Simulation summary

Zr2Al2O7 (amorphous), reaction Zr-O + H2 → Zr-H + H-O of one molecule with one Zr-O bond, reaction at one typical 2.21 Å bond, where the attacked Zr has 7 O ligands and the departing O binds 2 Al and 1 Zr at 97° and 139° to that bond / transition-state theory on r2SCAN+rVV10 (remark: not checked against measurements; a learned potential made the glass; the search is unsure in glasses with a metal; rough, as the saddle's unstable mode wasn't resolved; the attacked bond doesn't fully break; a higher saddle may lie on the way; no tunnelling or back reaction) / log10 of the rate per bond in s⁻¹ (in equilibrium with the gas at 1 bar, 400 °C) -13.2 / log10 of the rate per bond in s⁻¹ (in equilibrium with the gas at 1 bar, 900 °C) -5.1
ferroelectric Pca2_1 Hf0.5Zr0.5O2(001) film sandwiched between W(110) electrodes under short-circuit conditions, 8 cation monolayers, chemically ordered alloy, epitaxially strained bcc W, ideal abrupt monodomain, nonpolar reference cubic fluorite, Ru substituted for the electrode metal in the plane next to the film at the top interface / PBEsol with a finer k-mesh on r2SCAN+rVV10 geometries (remark: not checked against measurements; an electrode reconstructed) / energy difference between the polarities (polarized up minus down) -0.59 J/m²
Sb2 cluster on Al(111), most stable structure located, not reacted with the substrate / RPBE (remark: the same calculation in r2SCAN+rVV10 missed its lab check) / binding energy per atom against isolated adatoms (positive if bound) -0.17 eV / energy to detach one atom as an isolated adatom -0.35 eV / binding energy per atom against free atoms (positive if bound) 2.67 eV
monoclinic hafnia [P21/c], C-for-O substitution complexed with the O vacancy (C_O–V_O), at O sites with 4 Hf neighbors (average 2.20 Å) and 3 Hf neighbors (average 2.08 Å), spin moment 1 μB in the +1 charge state and 0 μB in the 0 charge state / HISS (remark: one charge is never the lowest (negative U); the host also self-traps holes; such barriers missed their lab check, and real ones can be far lower) / Marcus capture barrier (hole capture at charge 0) 0.79 eV
interstitial Nb solute atom in hydrogen-containing amorphous silicon nitride (SiN:H, 20% H), in charge state +4, E_F = (E_VBM + E_CBM)/2, averaged over the most favourable site per cell / r2SCAN+rVV10 on r2SCAN geometries (remark: not checked against measurements; the glass is a bond-switching model; the guest binds to a flaw of the glass in some cells) / solution energy (against bulk Nb) 6.22 eV / solution energy (against a free Nb atom) -0.54 eV
amorphous ternary oxide containing indium and zinc in a mole ratio of 1 to 5, O atom (bonded to 1 In and 3 Zn; to 1 In and 4 Zn without the defect; 2.31 Å from the defect) at an O vacancy (charge +2; the missing O was bonded to 4 Zn; nearest metals Zn at 2.0 Å, Zn at 2.1 Å, Zn at 2.3 Å, Zn at 2.5 Å and Zn at 3.3 Å) / r²SCAN (remark: such values missed their lab check; a learned potential made the glass; includes a lasting rearrangement of the glass) / quadrupole coupling C_Q of ¹⁷O -2.09 MHz / field-gradient asymmetry η 0.70
a Si dangling bond (backed by three Si) near the interface of HfO2 on Si(001), 0.6 Å into the Si from interface 1, the upper (001) face of Si against HfO2, total charge 0, reaction: Si-H + H2O → Si-OH + H2 / r2SCAN + harmonic transition-state theory (remark: one path at one site in one model; only H's modes are counted; no tunnelling; not checked against measurements) / kinetic isotope effect on the forward rate, hydrogen over deuterium (at 125 °C) 3.5 / kinetic isotope effect on the forward rate, hydrogen over deuterium (at 400 °C) 2.2 / kinetic isotope effect on the reverse rate, hydrogen over deuterium (at 125 °C) 1.8 / kinetic isotope effect on the reverse rate, hydrogen over deuterium (at 400 °C) 1.8
amorphous In-Zn oxide (In:Zn = 1:2), In atom (bonded to 6 O; 3.36 Å from the defect) at an O vacancy holding one H (charge +1; as H on metal; the missing O was bonded to 2 In and 2 Zn; nearest metals Zn at 1.9 Å, In at 2.3 Å, Zn at 2.6 Å, In at 2.7 Å and Zn at 3.1 Å) / r²SCAN (remark: such values missed their lab check, which had only other elements; a learned potential made the glass) / quadrupole coupling C_Q of ¹¹⁵In 166 MHz / field-gradient asymmetry η 0.66
Ge4Se3S [P-1], Mg on Ge's site, an ordered alloy, on the 2i site with 1 S + 2 Se neighbours at a mean 2.53 Å / HSE06 / only stable charge 0.00 e
Q³ α-cristobalite SiO2(101) surface (4.9 SiOH nm⁻²), band of the O-H stretch of hydrogen-bonded OH bonded to Al and Si (one mode per cell) at the reacting site after the step O-SiMe3* + AlMe3 → O-AlMe2* + SiMe4 (earlier: SiMe3(NMe2) binds at O-H and loses NMe2 as HNMe2), 1.6 nm² surface cell / r2SCAN+rVV10 (remark: such values missed their lab check in r2SCAN+rVV10; the product may have lower forms; rough for a hydrogen-bonded group) / anharmonic wavenumber (Morse estimate) 3322 cm-1
monoclinic gallium(III) oxide, Br-for-O substitution (Br_O), charge +1, on the O site with 3 Ga at 1.84 to 1.94 Å, atom: O with 4 Ga at 1.89 to 2.08 Å, 3.0 Å from the defect / PBEsol ΔSCF on r2SCAN geometries (remark: such values missed their lab check) / core-level O 1s binding-energy shift (relative to the same site in the perfect crystal) 0.47 eV / core-level O 1s binding-energy shift (relative to the mean over O's sites in the perfect crystal) 0.59 eV
α-Al2O3 [R-3c], Ga on Al's site next to N on O's site, charge +2, spin 1/2, about C1 symmetry, nucleus: Al with 6 O at 1.84 to 2.04 Å, 2.88 Å from the atom with the most spin / HSE06 (remark: the isotropic part lacks core polarization) / principal ²⁷Al hyperfine value (smallest in size) 11.8 MHz / principal ²⁷Al hyperfine value (middle in size) 12.5 MHz / principal ²⁷Al hyperfine value (largest in size) 18.6 MHz
ZnMgSe2 [P-4m2], F-for-Se substitution (F_Se), atomically ordered alloy, each species in equilibrium with its pure elemental phase / HSE06 (remark: not checked against measurements) / formation energy with Fermi level in mid gap -2.40 eV / most stable charge with Fermi level in mid gap 1 e / formation energy with Fermi level at valence band top (charge +1) -3.87 eV / formation energy with Fermi level at valence band top (charge -1) 1.17 eV
monoclinic zirconium dioxide [P21/c], Be-for-Zr substitution (Be_Zr), N↑ − N↓ equivalent to 1 μB at q = -1 and 0 μB at q = -2 / HSE06 (remark: it has rearranged away from the named sites; one charge is never the lowest (negative U); such barriers missed their lab check, and real ones can be far lower) / classical capture barrier from the configuration-coordinate curves (electron capture at charge -1) 1.04 eV
LaCl3(10-10), ligand transfer Cl* + Al(CH3)3 → CH3* + AlCl(CH3)2, which hands CH3 to a top La atom (originally bonded to 8 Cl), 1.96 nm² cell / transition-state theory on rev-vdW-DF2//r2SCAN+rVV10 (remark: r2SCAN+rVV10 missed its lab check on barriers; a lower path may exist; the products lie above the transition state) / log10 of the rate of crossing the barrier in s⁻¹ (from the gas at 1 Torr, per free site, 150 °C) -9.0 / log10 of the rate of crossing the barrier in s⁻¹ (from the gas at 1 Torr, per free site, 250 °C) -7.5 / log10 of the rate of crossing the barrier in s⁻¹ (from the gas at 1 Torr, per free site, 350 °C) -6.5 / log10 of the rate constant of crossing the barrier in s⁻¹ (from the adsorbed state, 150 °C) -4.7 / log10 of the rate constant of crossing the barrier in s⁻¹ (from the adsorbed state, 250 °C) -1.5 / log10 of the rate constant of crossing the barrier in s⁻¹ (from the adsorbed state, 350 °C) 0.7
clean adatom-covered Si(111)-(2×2) surface, reaction SbCl3(g) → SbCl2* + Cl* (dissociative adsorption; SbCl2 goes to the Si rest atom and Cl to the Si adatom) at an adatom and the nearest rest atom (bare Si and bare Si), 1.54 nm² supercell / rev-vdW-DF2//r2SCAN+rVV10 (remark: not checked against measurements) / adsorption energy before reaction (negative if bound) -0.81 eV / reaction energy (from the separated reactants to the product, at the best site found) -2.48 eV